Calculated properties

Compound, Symmetry, System, Method, Remark, Result
In at an W site in a-W₃₉Si₂₃N₃₈, -, "mean across local environments, one per site", r2SCAN, not checked against measurements; a learned potential made the glass, substitution energy relative to bulk In and bulk W 1.19 eV
otherwise H-passivated (110) surface of Si, -, "band of the Si-H stretch of SiH bonded to three Si (one mode per cell) beside the reacting site before the step Si2H6(g) → SiH3* + SiH3* (at two bonded surface atoms (bare Si and bare Ge)), cell area 1.3 nm²", PBEsol, "not checked against measurements; rough, from few k-points", in-plane infrared intensity I_x + I_y per cell 74 km/mol
amorphous Ga-Zn oxide (Ga:Zn = 1:5), -, "O atom (bonded to 4 Zn at 1.95 to 2.08 Å), defect-free, quenched sample 3", r2SCAN, such values missed their lab check; a learned potential made the glass, ¹⁷O C_Q 1.72 MHz; EFG asymmetry parameter η 0.39
Ni, "Fm3̄m, #225", "I at an interstitial site, spin-polarized (FM), other low-energy site, I occupies an Ni lattice site, expelling that Ni atom, CN(I–Ni) = 12, host Ni shifted off ideal sites, 0.36 Å to the nearest ideal Ni site", RPBE, "rough, from a coarse k-mesh", trace of the relaxation volume tensor 32.8 Å³
monoclinic Ga₂O₃, -, "Be substituting for Ga next to the O vacancy, charge +1, at a 4-fold site of Ga and a 3-fold site of O, Cs symmetry, local vibrational mode: the highest of 2", r2SCAN, "its lab check passed, but had no case like this", harm. freq. 933 cm-1
gas-phase reaction cyclo[CH2CH2CHCHCHCHCHCH] → cyclo[CCCH2CH2CHCHCHCH] + H2, -, -, RPBE//PBE0-D3(BJ), not checked against measurements, Δ_rH(298 K) 113.7 kJ mol⁻¹
clean GaAs(001) with α-type c(4×4) reconstruction, -, "reaction GaCl3(g) → GaCl2* + Cl* (dissociative adsorption; GaCl2 goes to the As atom and Cl to the Ga atom) at the two atoms of one dimer (bare Ga and bare As), dimer in the middle position of its block, in-plane cell area 1.28 nm²", HSE06-D3(BJ)//r2SCAN+rVV10, r2SCAN+rVV10 missed its lab check on barriers, forward reaction barrier from the adsorbed state 0.44 eV; relative energy of the transition state (zero = separated reactants) -1.16 eV; reverse activation barrier E_a(rev) 0.11 eV
oxygen vacancy near the GeO₂/Ge(110) interface, -, "within a-GeO₂, 4.4 Å beyond interface 1, first shell of 2 Ge", TASK, one site in one model; shallow levels aren't counted, thermodynamically stable charge state across the entire band gap of Ge 0.00 e
amorphous Ga-Zn-O with Ga:Zn = 2:1, -, "O atom (of a hydroxyl; neighbours Ga at 1.88 Å (which has 4 O), Ga at 1.93 Å (5 O); H at 0.973 Å; 0.97 Å from the defect) at interstitial H (charge +1; as a hydroxyl; nearest metals Ga at 2.5 Å, Ga at 2.6 Å, Ga at 2.7 Å, Zn at 2.9 Å and Ga at 2.9 Å)", r2SCAN ΔSCF, "a learned potential made the glass; includes a lasting rearrangement of the glass; without the cell's charged background, about 0.2 eV higher per unit of positive charge", O 1s core-level binding energy shift relative to the O average in the defect-free film 1.61 eV
glassy Al₃O₃N, -, "reaction Al-O + NH3 → Al-NH2 + H-O of one molecule with one Al-O bond, at one 1.86 Å bond picked as typical, with the attacked Al bonded to 5 O and 1 N, and the leaving O to 3 Al at angles of 129° and 140° to the bond, at the transition state", r2SCAN+rVV10, a learned potential made the glass; other bonds change too, Al–O distance (attacked atom to leaving atom) 2.73 Å; Al–N distance (attacked atom to the molecule's N) 1.84 Å; distance between the attacking molecule's nitrogen and the transferring hydrogen 1.09 Å; interatomic distance between the departing O and the migrating H 1.40 Å
interstitial P in amorphous Ta₄N, -, "relaxation started from the biggest holes in the network, averaged over sites", r2SCAN, this method missed its lab check; a learned potential made the glass; single hops understate the barrier to diffusion, lowest barrier for a single hop 2.23 eV; solution energy at the transition state of the lowest-barrier hop (bulk P reference) -0.28 eV
(0001) surface of β-Si₃N₄ bearing 6.0 NH₂ and 6.0 NH per square nanometer, -, "band of the antisymmetric N-H stretch of weakly hydrogen-bonded NH2 bonded to Hf and Si (the higher in wavenumber of 2 such; one mode per cell) at the reacting site after the step N-HfCl2(NH2)* + NH3 → N-HfCl(NH2)2* + HCl (earlier: HfCl4 binds at N-H and loses Cl as HCl, then NH3 replaces the grafted group's Cl with NH2, releasing HCl), cell area 1.5 nm²", rev-vdW-DF2, such values missed their lab check in r2SCAN+rVV10; the product may have lower forms, harm. freq. 3487 cm-1
Ge(111) surface with each topmost Ge atom bonded to one H atom, -, "etch step (*Ge)SiH(OH)2 + HF(g) → *GeH + SiHF(OH)2(g) (HF breaking the last Si-Ge back bond), 1.25 nm² surface cell", HSE06-D3(BJ)//r2SCAN+rVV10, r2SCAN+rVV10 missed its lab check on barriers, ΔE‡ relative to the adsorbed reactants 1.60 eV; transition state energy E_TS referenced to the free reactants 1.16 eV; reverse barrier height measured from the adsorbed product state 2.37 eV
CuInP₂S₆-type CuYP₂Se₆ monolayer, -, "in a form with the mobile ion in the middle plane, moved towards the phosphorus, on the polar form's lattice", LDA, not checked against measurements, E − E_polar 19.17 meV per 10-atom cell
Cu_5/m-HfO₂(1̄11) with 2.3 terminal OH/nm² and 2.3 bridging OH/nm², -, "most stable configuration found, no reaction with the surface", r2SCAN+rVV10, this method missed its lab check; the flat form isn't level, "−E_form per atom of the adsorbed cluster, relative to isolated adatoms (positive = stable) 1.14 eV; ΔE for detaching one adatom to infinite separation on the surface 0.86 eV"
amorphous HfO₂/monolayer WSe₂ stack, -, added F atom (bonded to 1 Hf at 1.94 Å; 0.1 Å into the monolayer WSe2 from the interface) at a Se vacancy with added 2 F (charge 0; 1.3 Å into the monolayer WSe2 from the interface) in a stack, PBEsol ΔSCF on HSE06+D3(BJ) geometries, atoms' shifts narrowly missed their lab check; one small model of the interface, "F 1s binding energy referenced to the valence band maximum of monolayer WSe₂, single-line calibrated 683.56 eV"
amorphous In-Ga-Zn oxide (In:Ga:Zn = 3:2:1), -, "O atom (bonded to 2 Ga and 1 Zn at 1.82 to 1.98 Å), defect-free, quenched sample 6", r2SCAN, such values missed their lab check; a learned potential made the glass, ¹⁷O C_Q 5.02 MHz; EFG asymmetry parameter η 0.52
Nb diffusion along the coincidence interface of Ru(0001) with Ti-terminated TiN(111), -, "matched at 16:13 surface cells, rotated by 13.9°, TiN strained by 0.3% and 0.3%", PBEsol, the same calculation in r2SCAN missed its lab check; an idealized interface, migration energy of the Nb–vacancy pair on Ru sites along [21̄1̄0] 2.79 eV; migration energy of the Nb–vacancy pair on Ru sites along [011̄0] 2.79 eV
diffusion of the pair of substitutional Si and a vacancy on Ti sites along the Σ5 (310)[001] symmetric tilt grain boundary in rock-salt TiN, -, -, RPBE, not checked against measurements, "energy barrier to migration along [001] 2.99 eV; energy barrier to migration along [13̄0] 2.89 eV; minimum migration barrier over directions, relative to the bulk value -0.43 eV; migration barrier in the easiest direction minus the bulk's, plus the segregation energy -1.58 eV"
"Ge–O bond scission in Ge(OH)-OGeOH, a molecular model of GeO, via acidic hydrolysis with H₃O⁺ in water", -, "3 extra explicit H2O, [etchant] = 1 M, associative pathway", PBE0-D3(BJ)/SMD//B3LYP-D4, this method missed its lab check, Gibbs energy ΔG of the post-reactive complex relative to the reactants at infinite separation (25 °C) -6.4 kJ mol⁻¹
Cu, Fm-3m, "solute Pb on the (111) surface, unreconstructed, with the A step (close-packed, with a square microfacet), on the vicinal (557) surface with terraces 12.4 Å wide, one Pb per 7.6 Å of step, with Pb as an adatom on the terrace, in an hcp hollow", PBEsol, -, vertical distance above the unrelaxed terrace plane 2.15 Å; minimum Pb-Cu distance 2.65 Å
Si2N2O, Cmc21, "Co on Si's site, charge -1, spin 2, about C1 symmetry, nucleus: N with 2 Si at 1.68 Å and 1 Co at 1.88 Å, 1.88 Å from the atom with the most spin", HSE06, -, nitrogen-14 hyperfine interaction tensor eigenvalue closest to zero 4.59 MHz; ¹⁴N principal hyperfine coupling constant (middle by magnitude) 8.44 MHz; principal ¹⁴N hyperfine coupling constant of largest magnitude 9.54 MHz; core spin-polarisation contribution to the ¹⁴N Fermi contact term -2.35 MHz
amorphous In-Ga oxide (In:Ga = 1:2), -, "In atom (bonded to 5 O; 3.69 Å from the defect) at an O vacancy holding two H (charge +2; as one H on metal and a hydroxyl; the missing O was bonded to 3 Ga; nearest metals Ga at 2.0 Å, Ga at 2.1 Å, Ga at 2.3 Å, Ga at 2.8 Å and Ga at 3.1 Å)", r2SCAN, "not checked against measurements; a learned potential made the glass; without the cell's charged background, about 0.2 eV higher per unit of positive charge; with the core hole its sign may differ", initial-state ΔBE(In 1s) vs. the In mean in the defect-free film 0.05 eV; initial-state indium 1s core-electron binding energy minus that of the same atom without the defect -0.08 eV
clean InAs (110), -, "reaction Si2H6(g) → SiH3* + SiH3* (dissociative adsorption; SiH3 goes to the In atom and SiH3 to the As atom) at two bonded surface atoms (bare In and bare As), 1.57 nm² surface cell", transition-state theory on HSE06-D3(BJ)//r2SCAN+rVV10, r2SCAN+rVV10 missed its lab check on barriers, "log rate (base 10, s⁻¹ per free site) with the gas at 1 Torr as the initial state, at 400 °C -3.1; log rate (base 10, s⁻¹ per free site) with the gas at 1 Torr as the initial state, at 550 °C -2.2; log rate (base 10, s⁻¹ per free site) with the gas at 1 Torr as the initial state, at 700 °C -1.5; log k (base 10, s⁻¹) referenced to the adsorbed state, T = 400 °C 2.0; log k (base 10, s⁻¹) referenced to the adsorbed state, T = 550 °C 3.8; log k (base 10, s⁻¹) referenced to the adsorbed state, T = 700 °C 5.1"